{"formula": "Mn4 Sb1 Te4", "sg": "I-4", "xc": "r2SCAN", "net magnetization [Bohr magnetons per atom]": 1.9}
{"formula": "half-Heusler MnPtSn", "xc": "r2SCAN", "lowest plasma energy ħω_p over all polarisations [eV]": 6.36, "middle principal plasma frequency normalised by the highest": 1, "solar absorptance αs (flat surface) [%]": 38, "daylight transmittance at a film thickness of 10 nm [%]": 49, "plasmonic FOM (−Re ε/Im ε) at 633 nm": 0.11, "reflectance R at λ = 633 nm [%]": 30}
{"formula": "Mo4 N3 Ti1", "sg": "Cccm", "xc": "LDA", "E_f [eV atom⁻¹]": -0.9}
{"formula": "Cu6 O5 Rb4", "sg": "P31m", "xc": "r²SCAN+U", "E_f [eV atom⁻¹]": -1.0}
{"formula": "Au1 Cu3 Fe4 O8", "sg": "R-3m", "xc": "PBE0", "calculated band-gap energy (incl. SOC) [eV]": 2.03, "crystallographic density Dx [g/cm3]": 6.56, "formation energy ΔEcp relative to the most competing phases [meV atom⁻¹]": 64}
{"formula": "Mg2 Pd2 Sr1", "sg": "I4/mmm", "xc": "r2SCAN", "bulk modulus B0 [GPa]": 60}
{"formula": "PaCoGe", "sg": "F-43m", "case": "start: HSE06, carriers: holes", "xc": "G0W0 from HSE06", "hole mass mh at the G_0W_0 level (min. over directions) [m_0]": 0.59, "one-shot GW effective mass of holes in the heaviest direction [m_0]": 0.59, "assured G0W0 hole DOS effective mass [m_0]": 1.82, "G₀W₀ valence-band complexity factor": 5.4, "assured hole complexity factor (G0W0)": 5.4}
{"formula": "ReTeSe", "sg": "F-43m", "case": "carriers: holes, per-atom: 0.05", "xc": "r2SCAN", "r2SCAN superconducting transition temperature at a doping of 0.05 holes per atom [K]": 0.0, "anisotropic Tc at a doping of 0.05 holes per atom (r2SCAN) [K]": 0.0, "λ (r2SCAN, 0.05 holes/atom)": 0.22, "ω_log (r2SCAN, 0.05 holes/atom) [meV]": 11.4}